Task: estimate the RPBE on rescaled r²SCAN geometries result for Br interstitial migration in IrSi (Pnma) (at rest Br takes a site of Si and pushes that atom out) (remark: not checked against measurements; the lowest interstitial has a host atom off its site, which may take a high barrier to reach; the small cell strains the interstitial, raising its energy; the small cell strains the saddle, raising its energy).
Answer: migration barrier for diffusion along [010] (without zero-point energy) 1.34 eV and migration barrier for diffusion along [010] (with zero-point energy from r2SCAN) 1.34 eV

Task: estimate the PBEsol on rescaled r²SCAN geometries result for He migration by the interstitial mechanism in MoN (Pnma) (remark: not checked against measurements).
Answer: migration barrier for diffusion along [010] (without zero-point energy) 1.15 eV and migration barrier for diffusion along [010] (with zero-point energy from r2SCAN) 1.11 eV